Computed values

## Hf1 O4 Sn1 in Cmmm, No. 65, -1.5% biaxial strain in the (001) plane
HSE06 results
theoretical direct band gap: 4.251 eV